[DFT (r2SCAN)] reduced-density amorphous InGaZnO4 (ρ = 5.53 g cm⁻³), O vacancy (charge +2) (remark: not checked against measurements; a learned potential made the glass; with the core hole its sign may differ; some sites include a lasting rearrangement of the glass): spread (1σ) of the initial-state O 1s BE shift among 33 sites, each the average over O atoms within 4 Å of the defect, relative to the same atoms in the defect-free structure = 0.15 eV
[DFT (r2SCAN)] amorphous oxide with a metal composition of In:Ga:Zn = 5:1:3, O vacancy (charge +2) (remark: not checked against measurements; a learned potential made the glass; with the core hole its sign may differ; some sites aren't minima in HSE06; some sites include a lasting rearrangement of the glass): spread (1σ) of the initial-state O 1s BE shift among 27 sites, each the average over O atoms within 4 Å of the defect, relative to the same atoms in the defect-free structure = 0.15 eV
[DFT (r2SCAN)] a-In-Ga-O (cation ratio In:Ga = 1:1), O vacancy holding one H (charge -1; with two electrons trapped on metals) (remark: not checked against measurements; a learned potential made the glass; with the core hole its sign may differ; some sites may ionize in a larger cell; some sites aren't minima in HSE06; some sites include a lasting rearrangement of the glass; most sites are probably less stable than at charge +1): spread (1σ) of the initial-state O 1s BE shift among 33 sites, each the average over O atoms within 4 Å of the defect, relative to the same atoms in the defect-free structure = 0.09 eV